Computed values

Q: What does HSE06 with spin-orbit coupling give for Ba3Mg2Bi4 [C2/m]?
A: The calculated band gap is 0.00 eV.

Q: What does HSE06 hybrid DFT give for Gd(OH)2Cl [P2_1/m]?
A: The calculated band gap is 6.16 eV.

Experimentally, Ag2ZnSiS4 (monoclinic, Pc) has a band gap of 3.28 eV (direct).
Q: What does DD-r2SCANH with spin-orbit coupling give for kesterite Ag2ZnSiS4?
A: The calculated band gap is 3.26 eV.

Task: estimate the HSE06 hybrid DFT result for Tl4SnTe3 [I4/mcm].
Answer: calculated band gap 0.22 eV

Q: What does HSEsol give for Mg8Sn8Sb15S [C2]?
A: The calculated band gap is 0.00 eV.

Task: estimate the HSE06 hybrid DFT result for Sr24NbV15O64 [R3m].
Answer: calculated band gap 5.28 eV

Q: What does r2SCAN meta-GGA give for BiIn2Te3 [Immm]?
A: The calculated band gap is 0.00 eV.

Task: estimate the r2SCAN+U result for Ti4VO8 [P1].
Answer: calculated band gap 0.61 eV

Task: estimate the HSE06 hybrid DFT result for Sr2AlSbO6 [Fm-3m].
Answer: calculated band gap 4.19 eV

Q: What does HSE06 hybrid DFT give for Ca3MgSe4 [Cmmm]?
A: The calculated band gap is 3.11 eV.

Q: What does r2SCAN+rVV10 give for GaSiO3 [P21]?
A: The calculated band gap is 1.26 eV.

Q: What does G0W0 with spin-orbit coupling give for WSiO5 [P4/n]?
A: The calculated band gap is 5.25 eV.

Q: What does r2SCAN meta-GGA give for YAuAl [Pnma]?
A: The calculated band gap is 0.00 eV.

Task: estimate the r2SCAN+rVV10 result for HoTe3 [Cmcm] (remark: 4f levels left out).
Answer: calculated band gap 0.00 eV

Q: What does HSE06 hybrid DFT give for K2SrNb2O7 [I4/mmm]?
A: The calculated band gap is 2.91 eV.

Task: estimate the HSE06 hybrid DFT result for CaCl2-type CaBr2 [Pnnm].
Answer: calculated band gap 5.93 eV